## SiH3N(CH3)2* → N(CH3)2* + SiH3* step on Si-terminated Mo3Si(110) already holding 3.0 CO* per nm², 1.35 nm² surface supercell
optB88-vdW//rev-vdW-DF2 results
remark: the same calculation in rev-vdW-DF2 missed its lab check on clean surfaces' barriers
activation barrier relative to the adsorbed reactant: 1.49 eV
energy of the activated complex relative to the reactant in the gas phase: -0.66 eV
transition-state energy relative to that on the clean surface, both referenced to the gas phase: -0.09 eV

## splitting of surface-bound SiH2Cl2 into adsorbed SiHCl2 and one hydrogen adatom on the silicon-terminated (112) face of tetragonal WSi2 precovered with 18.5 tungsten atoms per square nanometer, 1.24 nm² surface supercell
RPBE//rev-vdW-DF2 results
remark: the surface itself rearranges; an adsorbed state may be short-lived; it may split as it lands; the layer is metastable; only an estimate, as no saddle converged; a reactant or product has no intact minimum; further bonds break past the saddle
activation barrier relative to the adsorbed reactant: 0.09 eV

## reaction NiCp(NO)* → Ni(Cp)* + NO* on Ni/Si-terminated NiSi(111) precovered with 2.6 Si per nm², 1.16 nm² surface supercell
r²SCAN+rVV10//rev-vdW-DF2 results
remark: the same calculation in rev-vdW-DF2 missed its lab check on clean surfaces' barriers; an adsorbed state may be short-lived
activation barrier relative to the adsorbed reactant: 0.22 eV

## reaction Mo(CH2CHCH2)Cp(CO)2* → Mo(CH2CHCH2)(CO)2* + (Cp)* on Mo(110) precovered with 11.4 O per nm², 1.75 nm² surface supercell
r²SCAN+rVV10//rev-vdW-DF2 results
remark: the same calculation in rev-vdW-DF2 missed its lab check on clean surfaces' barriers; the layer rearranges into a higher form than its reference, and a lower one may exist; the layer has a lower arrangement that the search missed; a lower path may have been missed; only an estimate, as no saddle converged; DFT didn't follow the whole path
activation barrier relative to the adsorbed reactant: 3.43 eV

## AlCl2I(a) → AlClI(a) + Cl(a) on the Al-terminated (100) face of NiAl
RPBE//rev-vdW-DF2 results
activation barrier relative to the adsorbed reactant: 0.26 eV
energy of the activated complex relative to the reactant in the gas phase: -1.72 eV

## surface reaction CCHCHCHCC_ads → CCHCHCHC_ads + C_ads at the Al/Ru-terminated (110) surface of RuAl
RPBE//rev-vdW-DF2 results
activation barrier relative to the adsorbed reactant: 1.45 eV

## reaction (Cp)* → cyclo[CCHCHCHCH]* + H* on Al-terminated D023-ZrAl3(110)
r²SCAN+rVV10//rev-vdW-DF2 results
remark: the same calculation in rev-vdW-DF2 missed its lab check
activation barrier relative to the adsorbed reactant: 1.29 eV

## reaction Ru(CH2CHCHCH2)(PhEt)* → Ru(cyclo[C(CHCH3)CHCHCHCHCH])(CH2CHCHCH2)* + H* on Ru(0001) precovered with 1.3 PhEt per nm², 1.59 nm² cell, PhEt: ethylbenzene
optB88-vdW//rev-vdW-DF2 results
remark: the same calculation in rev-vdW-DF2 missed its lab check on clean surfaces' barriers; an adsorbate's ring lies on the surface, and has nearly left its metal
activation barrier relative to the adsorbed reactant: 0.47 eV